At the r2SCAN level, the (001) surface of La2ThSe5 in Pnma shows an ionization energy of 5.89 eV.

According to r2SCAN+rVV10, the (001) surface of orthorhombic BaIn2Sb4 in Pnma, #62 has an ionization energy of 3.38 eV.

At the r2SCAN+rVV10 level, the (001) surface of tetragonal YAgTe2 in P-421m, #113 shows an ionization energy of 5.34 eV.

At the r2SCAN level, the (001) surface of orthorhombic AgCdAlTe3 in C222, #21 shows an ionization energy of 5.22 eV.

At the r2SCAN+rVV10 level, the (210) surface of orthorhombic MgB4 in Pnma, #62 shows an ionization energy of 4.36 eV.

At the r2SCAN+rVV10 level, the (11-20) surface of HgGa4As4S in R3m shows an ionization energy of 5.41 eV.

According to r2SCAN+rVV10, the (100) surface of monoclinic Ba3Bi2NbO9 in C2/m, #12 has an ionization energy of 5.14 eV.

At the r2SCAN level, the (20-1) surface of Na5Zr2F13 in C2/m shows an ionization energy of 7.83 eV.

According to r2SCAN, the (100) surface of orthorhombic Li2SiSe3 in Cmc21, #36 has an ionization energy of 5.90 eV.

According to r2SCAN+rVV10, the (101) surface of tetragonal LiSbS in P4/nmm, #129 has an ionization energy of 4.38 eV.

According to r2SCAN+U, the (110) surface of trirutile-type NiTa2O6 has an ionization energy of 7.43 eV.

According to r2SCAN, the (100) surface of tetragonal AgAlCl4 in I-4, #82 has an ionization energy of 7.68 eV.

At the r2SCAN+rVV10 level, the (20-1) surface of monoclinic KSc5Se8 in C2/m, #12 shows an ionization energy of 4.81 eV.

At the r2SCAN+rVV10 level, the (001) surface of monoclinic AlICl2 in C2/m, #12 shows an ionization energy of 7.16 eV.

According to r2SCAN+rVV10, the (0001) surface of trigonal MgGa2S4 in P-3m1, #164 has an ionization energy of 5.78 eV.

According to r2SCAN, the (110) surface of orthorhombic LiRhHfO4 in Imma, #74 has an ionization energy of 4.71 eV.

At the r2SCAN+rVV10 level, the (102) surface of ZnIn2SnSb4 in I-42m shows an ionization energy of 4.69 eV.

According to r2SCAN, the (001) surface of orthorhombic ScSbS3 in Pnma, #62 has an ionization energy of 6.04 eV.

At the r2SCAN level, the (11-20) surface of perovskite LaWN3 shows an ionization energy of 5.40 eV.

According to r2SCAN+rVV10, the (130) surface of orthorhombic Ga2Se2S in Imm2, #44 has an ionization energy of 6.46 eV.

According to r2SCAN, the (100) surface of monoclinic ordered SnTe0.5S0.5 in P21/m, #11 has an ionization energy of 4.48 eV.

According to r2SCAN+rVV10, the (100) surface of AcVO4 in I41/amd has an ionization energy of 6.97 eV.

According to r2SCAN+rVV10, the (110) surface of Na2MgSnTe4 in I-42m has an ionization energy of 4.35 eV.

At the r2SCAN+rVV10 level, the (100) surface of tetragonal BaC4O4 in I4/mcm, #140 shows an ionization energy of 5.34 eV.

According to r2SCAN+rVV10, the (10-10) surface of hexagonal Sm3WO6Cl3 in P63/m, #176 (remark: 4f levels left out) has an ionization energy of 6.91 eV.

According to r2SCAN, the (001) surface of orthorhombic ScAsO3 in Pnma, #62 has an ionization energy of 5.67 eV.

At the r2SCAN level, the (201) surface of monoclinic CaY2Te4 in C2/m, #12 shows an ionization energy of 5.57 eV.

According to r2SCAN+U, the (10-1) surface of monoclinic NaCuO2 in C2/m, #12 has an ionization energy of 5.87 eV.

According to r2SCAN+rVV10, the (010) surface of orthorhombic ScInSe3 in Cmc21, #36 has an ionization energy of 6.29 eV.

According to r2SCAN+rVV10, the (10-1) surface of monoclinic AsS2 in P21, #4 has an ionization energy of 5.71 eV.

According to r2SCAN+U, the (010) surface of monoclinic Ca2NiWO6 in P21/c, #14 has an ionization energy of 6.49 eV.

At the r2SCAN+rVV10 level, the (10-10) surface of cinnabar (HgS) shows an ionization energy of 6.02 eV. In the lab, HgS (phase not stated) shows an ionisation energy of 5.9 eV (photoelectric threshold).